DFT results

* CaZn2IrO6 (C2/c): hybrid DFT (HSE06) calculated band gap 1.67 eV
* CaY2ScS4 (P2/m): DFT (r2SCAN) Drude plasma frequency 4.82 eV, root mean square (RMS) electron velocity on the Fermi surface 6.67 ×10⁵ m/s, interconnect figure of merit ρλ 15.0 ×10⁻¹⁶ Ω m², lowest plasma frequency ωp 4.59 eV, maximum plasma frequency 5.04 eV, product of resistivity and electron mean free path along the most favourable axis 14.0 ×10⁻¹⁶ Ω m²
* CoNiSi (No. 62): DFT (r2SCAN) minimum cobalt–silicon bond distance d_min 2.26 Å, minimum nickel–silicon bond distance d_min 2.39 Å
* RbLaMgTe3 (No. 63): r2SCAN+rVV10 energy offset between the first and second valence bands 0.00 eV
* TiIr5Al4 (P4/mmm): DFT (r2SCAN) real dielectric function ε1(633 nm) 4.9, dielectric loss factor ε″ at 633 nm wavelength 14
* La2RuN3 (No. 71): hybrid DFT (HSE06) calculated band gap 0.63 eV
* CrRh2Au (P4/mmm): DFT (r2SCAN) chromium 3d occupation number per atom 4.9, occupied Cr 3d band center relative to the Fermi level -2.12 eV, rhodium 4d occupation number per atom 8.3, occupied Rh 4d band center relative to the Fermi level -2.44 eV, gold 5d occupation number per atom 9.6, occupied Au 5d band center relative to the Fermi level -4.61 eV
* Ba6Sb2AsN (No. 14): r2SCAN+rVV10 barium 5p occupation number per atom 6.0, occupied Ba 5p band center relative to the valence band maximum -13.38 eV, antimony 5s occupation number per atom 1.8, occupied Sb 5s band center relative to the valence band maximum -8.01 eV, antimony 5p occupation number per atom 4.8, occupied Sb 5p band center relative to the valence band maximum -1.20 eV
* Sc3AlN2 (P63/mmc): DFT (r2SCAN) interband ε2 at 0.5 eV 15, interband ε2 at 0.75 eV 25, interband ε2 at 1 eV 13, interband ε2 at 1.25 eV 13, interband ε2 at 1.5 eV 14, interband ε2 at 2 eV 14
* C16H16Ag2F6N2O6S4 (No. 2): r2SCAN+rVV10 average QTAIM charge of Ag 0.59 e, average QTAIM charge of C 0.33 e, average QTAIM charge of O -1.39 e, average QTAIM charge of N -1.29 e, average QTAIM charge of H 0.08 e, average QTAIM charge of S 1.79 e
* TiSn2V2S6 (No. 12): DFT (r2SCAN) atomic volume 21.1 Å³ per atom
* C11H6ClO3P (P-1): r2SCAN+rVV10 me* (DOS) 8.8 mₑ, effective density of states in the conduction band at 300 K 6.5e+20 cm^-3, energy distance from the lowest conduction band to the next 0.01 eV, hole mass 11 mₑ, hole DOS effective mass 9.3 mₑ, valence band effective density of states Nv at 300 K 7.1e+20 cm^-3
* CuSi3P4 (No. 42): DFT (r2SCAN) σ_abs/V for a small spherical nanoparticle in water at λ = 400–700 nm 5.5 μm²/μm³, σ_abs/V for a small spherical nanoparticle in water at λ = 700–1350 nm 7.7 μm²/μm³
* ScPtZn3 (P21/m): DFT (r2SCAN) σ_abs/V for a small spherical nanoparticle in water at λ = 400–700 nm 15 μm²/μm³, σ_abs/V for a small spherical nanoparticle in water at λ = 700–1350 nm 3.3 μm²/μm³
* Sc4SnBiO (No. 63): DFT (r2SCAN) formation energy -1.39 eV/atom
* C7H8O9PbS (No. 2): r2SCAN+rVV10 carbon 2p occupation number per atom 2.6, occupied C 2p band center relative to the valence band maximum -5.33 eV, oxygen 2p occupation number per atom 4.8, occupied O 2p band center relative to the valence band maximum -4.17 eV, sulfur 3p occupation number per atom 1.5, occupied S 3p band center relative to the valence band maximum -7.27 eV
* CsAuSe2 (No. 63): DFT (r2SCAN) non-SOC r2SCAN band gap 1.06 eV
* La3Zr (No. 139): DFT (r2SCAN) La-5d N(EF) per eV per La atom 0.91, La-4f N(EF) per eV per La atom 0.14, Zr-4d N(EF) per eV per Zr atom 1.78
* PbMg(BO3)2 (No. 148): r2SCAN shifted to the HSE06 gap absorption threshold for vertical transitions at α = 1 μm⁻¹ 3.85 eV, calculated absorption onset relative to the band gap 0.27 eV, absorption threshold for vertical transitions at α = 10 μm⁻¹ 4.37 eV, absorption coefficient at 589 nm from direct transitions 0.00 per μm, maximum theoretical PV efficiency for a 0.5-micrometer-thick absorber (direct absorption only) 0.1 %
* ZrRuPt2 (No. 123): DFT (r2SCAN) Drude plasma frequency 5.12 eV, root mean square (RMS) electron velocity on the Fermi surface 5.06 ×10⁵ m/s, interconnect figure of merit ρλ 10.2 ×10⁻¹⁶ Ω m², lowest plasma frequency ωp 4.77 eV, maximum plasma frequency 5.76 eV, product of resistivity and electron mean free path along the most favourable axis 8.13 ×10⁻¹⁶ Ω m²
* Zr3Rh4In (Pmma): DFT (r2SCAN) average QTAIM charge of Zr 1.63 e, average QTAIM charge of Rh -1.31 e, average QTAIM charge of In 0.33 e
* Y2PtSi3 (Fmmm): DFT (r2SCAN) stiffness coefficient c44 63.2 GPa, stiffness coefficient c55 85.4 GPa, stiffness coefficient c66 60.7 GPa
* Sr2Pt2Cd (No. 71): DFT (r2SCAN) principal EFG component Vzz at the Sr site -5.76 ×10²¹ V/m², electric field gradient asymmetry η at the strontium nucleus 0.86, abs(CQ) for Sr 42.5 MHz, highest-frequency Sr NQR line 6.63 MHz, principal EFG component Vzz at the Cd site 17.6 ×10²¹ V/m², electric field gradient asymmetry η at the cadmium nucleus 0.68
* Ba3Pt4In2Ga2 (No. 164): DFT (r2SCAN) L* value 81, a* -8, CIELAB b* (+ yellow, − blue) 15, C* (CIELAB color) 17
* RaTcH9 (P63/mmc): hybrid DFT (HSE06) calculated direct gap Eg^dir 4.80 eV, calculated fundamental gap including spin–orbit effects 4.72 eV, calculated Eg^dir (with SOC) 4.72 eV
* ScZrFeCu (No. 216): DFT (r2SCAN) scandium 3d occupation number per atom 1.9, occupied Sc 3d band center relative to the Fermi level -1.76 eV, zirconium 4d occupation number per atom 3.3, occupied Zr 4d band center relative to the Fermi level -1.92 eV, iron 3d occupation number per atom 6.9, occupied Fe 3d band center relative to the Fermi level -1.48 eV
* Cs2TbYS4 (No. 164): r2SCAN+rVV10 in-plane (ab) electron effective mass 0.48 mₑ, c-axis electron effective mass 0.56 mₑ
* Ce2SnS5 (No. 55): DFT (r2SCAN) magnetization 0.13 T, spin polarization P at the Fermi energy 82 %
* V7Al (No. 65): DFT (r2SCAN) σ_abs/V for a small spherical nanoparticle in water at λ = 400–700 nm 11 μm²/μm³, σ_abs/V for a small spherical nanoparticle in water at λ = 700–1350 nm 4.0 μm²/μm³
* Ag3GeF6 (Pnnm): DFT (r2SCAN) VLT (10 nm film) 91 %, energy width ΔE of the hyperbolic window 0.33 eV, ⟨ε2^inter⟩ (800–2500 nm) 0.02
* RbZn(HSeO3)2Cl (P2/c): DFT (r2SCAN) formation energy -1.23 eV/atom
* Ca3RuO6 (No. 14): DFT (r2SCAN) principal EFG component Vzz at the Ru site -7.29 ×10²¹ V/m², electric field gradient asymmetry η at the ruthenium nucleus 0.32, abs(CQ) for Ru 81.1 MHz, highest-frequency Ru NQR line 23.9 MHz